DFT results

## isolated neutral Sn–Tl atom pair, lowest electronic state found, relative to the separate atoms
scalar-relativistic MP2 results
remark: not checked against measurements; lacks spin-orbit coupling, which matters here
interaction energy (1.2 Å apart): 145.2 eV
interaction energy (1.3 Å apart): 93.38 eV
interaction energy (1.4 Å apart): 60.18 eV
interaction energy (1.5 Å apart): 38.81 eV
interaction energy (1.6 Å apart): 24.92 eV
interaction energy (1.8 Å apart): 9.835 eV

## isolated neutral Br–Ir atom pair, lowest electronic state found, relative to the separate atoms
scalar-relativistic r²SCAN results
remark: not checked against measurements; lacks spin-orbit coupling, which matters here
interaction energy (1.8 Å apart): 0.751 eV
interaction energy (2 Å apart): -2.297 eV
interaction energy (2.2 Å apart): -3.255 eV

## isolated neutral B–Xe atom pair, lowest electronic state found, relative to the separate atoms
scalar-relativistic ωB97M-V results
remark: not checked against measurements
interaction energy (0.45 Å apart): 814.0 eV
interaction energy (0.5 Å apart): 616.7 eV
interaction energy (0.6 Å apart): 363.2 eV
interaction energy (0.7 Å apart): 224.5 eV
interaction energy (0.8 Å apart): 146.1 eV
interaction energy (0.9 Å apart): 98.88 eV

## an isolated pair of neutral Ba and La atoms, lowest electronic state found, relative to the separate atoms
scalar-relativistic ωB97M-V results
remark: not checked against measurements
interaction energy (1.4 Å apart): 87.56 eV
interaction energy (1.5 Å apart): 62.22 eV
interaction energy (1.6 Å apart): 43.45 eV
interaction energy (1.8 Å apart): 20.97 eV
interaction energy (2 Å apart): 9.712 eV
interaction energy (2.2 Å apart): 4.070 eV